RhSi [Pnma, No. 62], 0.2 at.% excess Rh by RPBE + dilute-defect thermodynamics (remark: the same calculation in r2SCAN missed its lab check on diffusion in compounds) => effective activation energy for diffusion via Si vacancies along the b axis at 300 °C (formation + migration) 1.28 eV, apparent activation energy for b-axis diffusion at 300 °C, Rh interstitial mechanism, formation plus migration 2.37 eV, apparent activation energy for b-axis diffusion at 300 °C, Si interstitial mechanism, formation plus migration 4.65 eV
HfSi$_2$ [Cmcm, No. 63], 0.2 at.% excess Si by PBEsol + dilute-defect thermodynamics (remark: the same calculation in r2SCAN missed its lab check on diffusion in compounds) => Q$_{eff}$ (Si vacancy, ∥ c, 300 °C), formation plus migration 1.59 eV, apparent c-axis diffusion activation energy at 300 °C, Hf antisite–vacancy complex mechanism, formation plus migration 6.84 eV, effective activation energy of Si interstitial diffusion along the c axis at 300 °C (formation + migration) 3.94 eV
NiSi [Pnma], 0.2 at.% excess Si by r²SCAN + dilute-defect thermodynamics (remark: this method missed its lab check on diffusion in compounds) => effective diffusion activation energy along [100] at 300 °C, Si vacancy mechanism, sum of formation and migration energies 4.13 eV, effective activation energy for divacancy-mediated diffusion along the a axis at 300 °C (formation + migration) 3.34 eV, effective diffusion activation energy E$_a$ at 300 °C, Ni self-interstitial mechanism, a direction, sum of formation and migration energies 4.60 eV, effective diffusion activation energy E$_a$ at 300 °C, Si self-interstitial mechanism, a direction, sum of formation and migration energies 3.38 eV
LaSi2 [I41/amd], 0.2 at.% excess Si by r²SCAN + dilute-defect thermodynamics (remark: this method missed its lab check on diffusion in compounds) => effective E$_a$ of diffusion by the Si vacancy mechanism at 300 °C, basal plane, sum of formation and migration energies 1.73 eV, total effective activation energy Q for diffusion perpendicular to the c axis by the La antisite/vacancy defect pair at 300 °C, sum of formation and migration terms 8.72 eV
LuSi [Cmcm, No. 63], 0.2 at.% excess Lu by RPBE + dilute-defect thermodynamics (remark: the same calculation in r2SCAN missed its lab check on diffusion in compounds; a lower path may exist) => effective diffusion activation energy along [100] at 300 °C, Si vacancy mechanism, sum of formation and migration energies 4.05 eV, effective activation energy for diffusion along a via the Si antisite-vacancy pair at 300 °C (formation + migration) 10.50 eV, effective activation energy for divacancy-mediated diffusion along the a axis at 300 °C (formation + migration) 4.75 eV